r2SCAN+rVV10 predicts that the (001) surface of Pd2S3 in Pmmn has a valence band maximum below the vacuum level of 5.07 eV. r²SCAN predicts that ErCrF6 in Fm-3m (remark: 4f moments left out; the magnetic order is undecided) has a total magnetic moment per atom of 0.38 Bohr magnetons per atom.